Formula & Symmetry & System & Functional & Remark & Result \\
\hline
Al$_3$Ir in amorphous form & - & quenched from the melt & r2SCAN on PBEsol geometries & a learned potential made the glass & Al share of the Fermi-level PDOS (approx.) 31 %; Ir share of the Fermi-level PDOS (approx.) 69 % \\
cobalt silicide (CoSi$_2$) & Fm$\bar{3}$m, no. 225 & randomly located cobalt vacancy defects (V_Co), concentration 17% on the cobalt sublattice, 5.8 per 100 sites overall & r2SCAN on PBEsol geometries & - & approx. Co share of PDOS(E$_F$) 72 %; approx. Si share of PDOS(E$_F$) 28 % \\
RuAl & Pm-3m & randomly placed Cl atoms on Ru sites, 2.8 per 100 lattice sites, or 6% of the Ru sites & r2SCAN on PBEsol geometries & - & approx. Ru share of PDOS(E$_F$) 99 %; approx. Al share of PDOS(E$_F$) 0.0 %; approx. Cl share of PDOS(E$_F$) 1 % \\
Hf-Al compound HfAl & Cmcm, no. 63 & antisite mixing between the sublattices, chemical long-range order 0.00 on a scale from 0 for random to 1 for ordered & r2SCAN on PBEsol geometries & the lattice partly rebuilt itself on relaxing; a cell changed shape, which a film might not allow & approx. Hf share of PDOS(E$_F$) 92 %; approx. Al share of PDOS(E$_F$) 8 % \\
NiSi2 & Fm-3m & randomly placed Ni vacancies, 5.8 per 100 lattice sites, or 17% of the Ni sites & r2SCAN on PBEsol geometries & - & approx. Ni share of PDOS(E$_F$) 60 %; approx. Si share of PDOS(E$_F$) 40 % \\
Ti-Al compound Ti$_3$Al & P6$_3$/mmc, no. 194 & antisite mixing between the sublattices, chemical long-range order 0.75 on a scale from 0 for random to 1 for ordered & r2SCAN on PBEsol geometries & - & approx. Ti share of PDOS(E$_F$) 99 %; approx. Al share of PDOS(E$_F$) 1 % \\
VSi2 & P6222 & randomly placed Si atoms on V sites, 5.8 per 100 lattice sites, or 17% of the V sites & r2SCAN on PBEsol geometries & - & approx. V share of PDOS(E$_F$) 85 %; approx. Si share of PDOS(E$_F$) 15 % \\
Ru2Al3 & I4/mmm & antisite disorder, long-range order parameter 0.50, where 1 is ordered and 0 random & r2SCAN on PBEsol geometries & run without spin, though such a defect may be magnetic; a cell changed shape, which a film might not allow & approx. Al share of PDOS(E$_F$) 5 %; approx. Ru share of PDOS(E$_F$) 95 % \\